{"formula": "InSc2AlN4", "sg": "I-4m2", "xc": "PBE", "crystal density [g/cm3]": 5.310, "average distance from each atom to its closest neighbor [angstrom]": 2.145, "unit-cell edge length a [angstrom]": 4.521, "unit-cell parameter c [angstrom]": 8.805, "average distance from the Al site to its 6 nearest neighbors [angstrom]": 2.197}